CsLiCdSe2 (P42/mmc, no. 131)
functional: r2SCAN
atomic volume: 28.8 Å^3/atom

HSi2O3Cl (P3, no. 143)
functional: optB86b-vdW
heat of formation: -2.07 eV per atom

Cl2O4 (P21)
functional: r²SCAN+D4
heat of formation: 0.15 eV per atom

Ta2CN2 (Cmcm, no. 63)
functional: PBE
atomic volume: 11.0 Å^3/atom

La2CuNiO5 (C2/m, no. 12)
functional: r2SCAN
crystallographic density Dx: 6.86 g/cm^3
E_coh per atom: 5.86 eV per atom

MgPd2Al2 (P-3m1, no. 164), (10-10) slab
functional: r2SCAN
surface energy: 1.23 J m-2

Tl2CrTiCl6 (C2/m, no. 12)
functional: r2SCAN
net spin moment: 0.60 μB per atom

Ac2TiSeS4 (Pmc21, no. 26)
functional: r²SCAN+rVV10
calculated smallest direct band-gap energy Eg,dir: 0.32 eV